DFT results

Crystal	Case	Method	Remark	Site-projected s spin magnetisation (PAW sphere) [electrons]	p contribution to the atom's net spin in its projector augmented-wave (PAW) sphere [electrons]	d-orbital spin population in the atom's PAW sphere [electrons]
amorphous InGaZnO4 cooled from the melt at 3 K/ps	In atom (neighbours O at 2.06, 2.18, 2.20, 2.27 and 2.29 Å; nearest metal Zn at 2.92 Å; 2.08 Å from the defect) at an O vacancy (charge +1; the missing O was bonded to 2 In and 1 Ga; nearest metals In at 2.0 Å, Ga at 2.0 Å, In at 2.1 Å, Ga at 3.3 Å and Zn at 3.5 Å)	LAK on r²SCAN geometries	a learned potential made the glass; it may ionize in a larger cell; this form is never the stable one in HSE06	0.028	0.025	0.008